Simulation summary

- H-passivated Ge(110), reaction Si2Cl6(g) + H* → SiCl3* + SiHCl3(g) (exchange with a surface group; the two bonds swap partners) at a surface Ge atom, surface supercell of 1.36 nm²: r2SCAN+rVV10 ZPE shift of the forward reaction barrier, from the adsorbed state 0.01 eV, ΔZPE of the transition state relative to the separated reactants 0.02 eV, ZPE(adsorbed state before reaction) − ZPE(separated reactants) 0.01 eV, difference in zero-point energy between the separated products and the separated reactants (products minus reactants) 0.03 eV
- α-cristobalite SiO2(101) with 4.9 single silanols per nm², reaction O-GeF3* + H2O → O-GeF2(OH)* + HF (co-reactant's ligand exchange; following O-H* + GeF4 → O-GeF3* + HF; the grafted Ge is bonded to one O of the surface), 1.63 nm² cell: r2SCAN+rVV10 vibrational zero-point contribution to the energy barrier from the adsorbed state -0.13 eV, zero-point energy of the transition state relative to that of the isolated reactants 0.01 eV, change in zero-point energy upon adsorption, before any reaction 0.14 eV, ΔZPVE from isolated reactants to isolated products 0.01 eV
- quarter-monolayer O on Pt(111), fcc hollow sites, (2×2) periodicity, reaction Pt(MeCp)Me3 → C9H15Pt* + H* (dissociative adsorption), surface supercell of 1.07 nm²: r2SCAN+rVV10 (remark: its electronic state is in doubt) ZPE shift of the forward reaction barrier, from the adsorbed state -0.15 eV, ΔZPE of the transition state relative to the separated reactants -0.15 eV, ZPE(adsorbed state before reaction) − ZPE(separated reactants) 0.00 eV, ΔE_ZPE of the product state, referenced to the separated reactants -0.13 eV
- Ru(10-10) with 4.4×10¹⁴ F/cm² on its terrace, etch step *RuF2 + *F → RuF3(g) (the Ru is an adatom, and takes F from the terrace), cell area 0.92 nm²: r2SCAN+rVV10 (remark: its electronic state is in doubt; r2SCAN+rVV10's magnetism here may be an artefact) ΔE_ZPE for the activation barrier -0.01 eV